crystal & system & functional & remark & base-10 logarithm of the ratio of the uptake rate on Cu(111) to that on hydroxylated cristobalite at 150 °C & base-10 logarithm of the ratio of the uptake rate on Cu(111) to that on hydroxylated cristobalite at 250 °C & base-10 logarithm of the ratio of the uptake rate on Cu(111) to that on hydroxylated cristobalite at 350 °C \\
\hline
bare Cu(111) versus α-cristobalite SiO2(101) with 4.9 single silanols per nm² & initial uptake of tetrakis(ethylmethylamido)hafnium with no inhibitor, under 10 Pa of precursor & transition-state theory on r2SCAN+rVV10 (no better than guessing on published processes) & this method missed its lab check on sticking probabilities; first steps on ideal surfaces, not a film's selectivity; this approach missed its lab check on selectivity; uptake on Cu(111) may be too high; uptake on hydroxylated cristobalite may be too high & 0.0 & 0.0 & 0.0 \\